Computed values

RbMnBiCl6 (P312), on the lattice of CsMnBiCl6 | PBEsol+DMFT | maximum dynamically screened moment of a d shell in the paramagnetic state 4.863 Bohr magnetons | maximum equal-time d-shell moment 4.876 Bohr magnetons
rhombohedral TaAuBr6 (R-3), under 4 GPa | r2SCAN (remark: doubtful) | hole conductivity effective mass (directional harmonic mean) 0.557 m_e
trigonal NiPt2Fe3 (P3m1) | LDA | magnetic moment 1.58 μB per atom
orthorhombic Sb2Te2Se (Immm) | r2SCAN | heat of formation -0.11 eV/atom
rhombohedral Ni2CoSi4 (R-3m), at the lattice parameters of PtNi2Si4 | PBEsol | density of electronic states g(E) within roughly 0.2 eV on either side of the Fermi level 0.426 states/eV per atom | modulus of rigidity (Hill average) 61.68 GPa | E_Hill 159.5 GPa | elastic stiffness c11 194.6 GPa | elastic stiffness c12 120.8 GPa | elastic stiffness c13 63.53 GPa
monoclinic Pt5Co2Fe (Cm) | PET-OMat-S (machine-learned potential) | modulus of rigidity (Hill average) 89.79 GPa | E_Hill 226.3 GPa | maximum zone-centre vibrational frequency of the computational cell 230.7 cm^-1 | energy relative to the ordered Cmmm structure -3.521 meV atom⁻¹ | Voigt-Reuss-Hill Poisson ratio ν_VRH 0.260 | longitudinal sound velocity v_l (polycrystalline) 4.062 km s⁻¹
monoclinic MgHgCd2Te4 (Cm) | LDA | m_e* 0.05 m_e
Ba2Y2O4IBr (P4mm) | HSE06 | calculated band gap E_g 3.92 eV